Calculated properties

At the r2SCAN meta-GGA level, AlCa₂Ga₃Ir₄ (P4̄m2, tetragonal) shows a mean Bader effective charge Q_B of Ca of 1.45 e, a mean Bader effective charge Q_B of Ir of -1.56 e, a mean Bader effective charge Q_B of Ga of 0.47 e and a mean Bader effective charge Q_B of Al of 1.92 e.

According to r2SCAN meta-GGA, O₆PdRaTe (P312, trigonal) has a mean Bader effective charge Q_B of Ra of 1.75 e, a mean Bader effective charge Q_B of Pd of 1.51 e, a mean Bader effective charge Q_B of Te of 3.36 e and a mean Bader effective charge Q_B of O of -1.10 e.

At the r2SCAN+rVV10 level, S₈SrTa₄ (P1̄, triclinic) shows a mean Bader effective charge Q_B of Sr of 1.52 e, a mean Bader effective charge Q_B of Ta of 1.75 e and a mean Bader effective charge Q_B of S of -1.06 e.

According to r2SCAN meta-GGA, Ir₂O₉Sr₃ (R3̄c, rhombohedral) has a mean Bader effective charge Q_B of Sr of 1.68 e, a mean Bader effective charge Q_B of Ir of 2.12 e and a mean Bader effective charge Q_B of O of -1.03 e.

According to r2SCAN+U, Ca4Fe9O17 (P1) has a mean Bader effective charge Q_B of Ca of 1.59 e, a mean Bader effective charge Q_B of Fe of 1.82 e and a mean Bader effective charge Q_B of O of -1.33 e.

At the r2SCAN+rVV10 level, HgRb₄S₃ (Cc, monoclinic) shows a mean Bader effective charge Q_B of Rb of 0.79 e, a mean Bader effective charge Q_B of Hg of 0.37 e and a mean Bader effective charge Q_B of S of -1.18 e.

At the r2SCAN meta-GGA level, Ni₂PtZn (P4/mmm, tetragonal) shows a mean Bader effective charge Q_B of Ni of 0.13 e, a mean Bader effective charge Q_B of Pt of -0.80 e and a mean Bader effective charge Q_B of Zn of 0.54 e.

At the r2SCAN meta-GGA level, caesium magnesium phosphate (CsMgPO₄) (P2₁/c, monoclinic) shows a mean Bader effective charge Q_B of Cs of 0.89 e, a mean Bader effective charge Q_B of Mg of 1.77 e, a mean Bader effective charge Q_B of P of 3.90 e and a mean Bader effective charge Q_B of O of -1.64 e.